First-principles data

1. H-passivated Si(001)-(2×1) with −3.0% biaxial in-plane strain, neutral Ge atom on Si's site, 2.22 nm² cell: rev-vdW-DF2//r²SCAN+rVV10 (remark: r2SCAN+rVV10 missed its lab check) ΔE(9→top), negative when favorable 0.06 eV, segregation energy from layer 9 to layer 2, negative if favorable -0.02 eV, energy change on moving the atom from the ninth to the third layer, between dimer rows -0.03 eV, ΔE_seg (L9 → L3, sub-dimer-row site), <0 favourable 0.01 eV, fourth-layer segregation energy between the dimer rows, referenced to the ninth layer, negative if favourable -0.04 eV, energy change on moving the atom from the ninth to the fourth layer, beneath a dimer row 0.03 eV